First-principles data

Q: What does PET-OMat-S (machine-learned potential) give for TaTi3 (#225) (remark: doubtful: the cell and its end members may not have kept one structure)?
A: The mixing energy relative to Ta and Ti in the Im-3m structure is 14.52 meV/atom.